First-principles data

When C on Si's site next to N on C's site in 4H-SiC in P63mc (4H polytype, charge 0, spin 1/2, on the hexagonal site of C and the quasi-cubic site of Si, about Cs symmetry, nucleus: C with 1 C at 1.57 Å and 3 Si at 1.91 to 1.93 Å, 1.57 Å from the atom with the most spin) is calculated with HSE06, the smallest-magnitude principal value of the ¹³C hyperfine tensor is -19.3 MHz, the intermediate-magnitude principal value of the ¹³C hyperfine tensor is -22.5 MHz, the A(¹³C) principal value (largest in magnitude) is -24.6 MHz and the part of the ¹³C hyperfine constant a_iso due to core-electron spin polarization is 1.44 MHz.